{"compound": "InGaZnO4 (amorphous, low density, 5.24 g/cm³)", "system": "O atom (bonded to 2 In and 2 Zn at 2.09 to 2.28 Å), quenched sample no. 7, free of defects", "method": "DFT-r2SCAN", "remark": "such values missed their lab check; a learned potential made the glass", "¹⁷O quadrupole coupling C_Q (eQV_zz/h) [MHz]": -2.28, "η (EFG)": 0.51}